RPBE//rev-vdW-DF2 gives Al(CH3)3(ads) → Al(CH3)2(ads) + CH3(ads) on the Al-terminated (100) surface of RuAl at a PF3 precoverage of 1.9 nm⁻² (simulation cell of 1.07 nm² in the surface plane) a reverse activation barrier from the separately adsorbed products of 0.51 eV, a TS energy vs. gas-phase reactant of 0.07 eV and a transition-state destabilisation relative to the clean surface, both energies referenced to the gas (positive = less stable) of -0.23 eV.
DFT-r2SCAN predicts that an O atom (bonded to 1 Ga and 2 Zn; 2.99 Å from the defect) at interstitial H (charge -1; as H on metal; nearest metals Ga at 1.6 Å, Ga at 2.4 Å, Zn at 3.0 Å, Zn at 3.2 Å and Zn at 3.3 Å) in amorphous ternary oxide containing gallium and zinc in a mole ratio of 1 to 2 (remark: such values missed their lab check; a learned potential made the glass; usually not the lowest form at this charge; includes a lasting rearrangement of the glass) has a ¹⁷O quadrupolar coupling constant C_Q of 5.06 MHz and an asymmetry parameter η of the electric field gradient tensor of 0.39.
PBEsol on HSE06 geometries predicts that a cobalt atom occupying a hafnium lattice site (CoHf) in zircon-type hafnium silicate (charge -1, spin 2, about C2v symmetry, nucleus: Hf with 8 O at 2.10 to 2.28 Å, 3.49 Å from the atom with the most spin, mean of 2 alike) has a spin density integrated over the atom's Voronoi cell of 0.003 electrons.
DFT-r2SCAN gives Ge diffusion along the coincidence interface of Rh(111) with Ti-terminated TiN(111) (matched at 16:13 surface cells, rotated by 13.9°, TiN strained by -0.4% and -0.4%) (remark: this method missed its lab check; an idealized interface) an energy difference between substitutional Ge and the most stable state of Ge there of 0.00 eV.